MS-PBEl predicts that TeSe<sub>2</sub> (space group Cmmm) (remark: doubtful: it includes the strain energy of another functional's geometry) has an energy per atom referenced to the C2 structure of 61.74 meV/atom.